Computed values

Bi<sub>2</sub>InTe<sub>2</sub>Se<sub>2</sub>Cl (Cm) / r2SCAN (remark: doubtful: it relaxed to a cell whose proportions differ from the given one's by over 8%) / E<sub>f</sub>: -0.51 eV/atom
SrCaAu2As2 (Imm2) / SevenNet-l3i5 (machine-learned potential) / E<sub>f</sub>: -0.90 eV/atom
KPd<sub>2</sub>H (Fd-3m) / LDA / E<sub>f</sub>: -0.21 eV/atom
Sr<sub>2</sub>CuInO<sub>3</sub>S (P4/nmm) / r²SCAN+D3(BJ) (remark: doubtful: it includes the strain energy of another functional's geometry) / E<sub>f</sub>: -2.13 eV/atom